Ag$_3$As (space group Pm-3m, No. 221) was studied in r2SCAN+SOC, where its formation enthalpy equals 0.32 eV atom⁻¹.
Within r2SCAN+SOC, NbAuPd (space group Cmme, No. 67) is found to have a mean density of states in a window of roughly ±0.2 eV centred on E$_F$ of 0.611 states/eV per atom.
Within r2SCAN, Ta2Nb4MoW5 (space group I4/mmm) is found to have a cell volume per atom of 16.8 Å³/atom.
Within r2SCAN, ordered Mg$_{0.4}$Cd$_{0.6}$S (space group R3m, No. 160) (ε$_{biax}$ = +0.75% in the (0001) plane) is found to have a lowest optical phonon frequency at Γ (imaginary shown as negative) of 32.04 cm⁻¹, an average high-frequency dielectric constant of 4.712, a n$_{avg}$ (long-wavelength limit, mean over directions) of 2.171 and a double refraction (n$_e$ − n$_o$) of -0.024.